First-principles data

formula & symmetry & system & method & remark & result \\
\hline
rhombohedral LaRbO2 & R-3m & - & DFT (r2SCAN) & - & computed bandgap energy 3.87 eV \\
hexagonal Zn2Os3B2 & P63/mmc & - & DFT (r2SCAN) & - & computed bandgap energy 0.00 eV \\
FeCo3B4 & Pm & dilute Cu solute & DFT (r2SCAN) & - & solution energy of Cu 0.33 eV; copper solution energy E_sol at saturation 0.33 eV; V(cell with one Cu solute) − V(pristine cell) 0.5 Å³; enthalpy of solution at saturation relative to that from the pure element 0.00 eV \\
rhombohedral PtRu2 & R-3m & - & DFT (r2SCAN) & - & bulk modulus B 307 GPa \\
Fe2Co7Al6 & R-3m & - & DFT (r2SCAN) & - & volume per atom 11.9 Å3/atom \\
tetragonal Zn2H2O & I-4m2 & - & QSGW & - & minimum direct band gap (QSGW) 6.29 eV \\
rhombohedral Bi3K4SbO12 & R3 & (10-10)-oriented surface & DFT (r2SCAN) & may be polar & surface formation energy 0.79 J/m^2 \\
hexagonal Mo6V3AlS18 & P63/mmc & - & hybrid DFT (HSE06) & - & computed bandgap energy 0.57 eV \\
Cu7Mo3O15(ClO4)(OH) & P1 & - & hybrid DFT (HSE06) & the magnetic order is undecided & largest local moment 0.75 μB; volume magnetization μ_0M 0.03 T; E(lowest non-FM order) − E(FM) -7 meV per magnetic atom \\
monoclinic YNa10Sb9Te20 & C2/c & - & DFT (r2SCAN) & - & mass per unit volume 5.21 g/cc; energy relative to the most stable decomposition products 8 meV/atom; E_coh 2.72 eV atom⁻¹ \\
tetragonal ZnIr2B2 & I4/mmm & - & revTPSS & - & computed bandgap energy 0.00 eV \\
orthorhombic Bi2BaTe4 & Pnma & (101)-oriented surface & r²SCAN+rVV10 & - & surface formation energy 0.47 J/m^2 \\
V5S6 & P-31c & - & DFT (r2SCAN) & - & modulus of rigidity 68 GPa; elastic modulus (E) 163 GPa \\
Na6Li2MnO6 & R-3 & - & DFT (r2SCAN) & - & formation energy -1.52 eV atom⁻¹ \\
O1-CoO2 & - & - & r²SCAN+U & - & largest local moment 1.04 μB; volume magnetization μ_0M 0.00 T; E(lowest non-FM order) − E(FM) -18.5 meV per magnetic atom \\
trigonal Tm7P3S6 & P-31m & - & DD-RSH-CAM & 4f levels left out & computed DD-RSH-CAM E_g(min. direct) − E_g(fundamental) 1.09 eV \\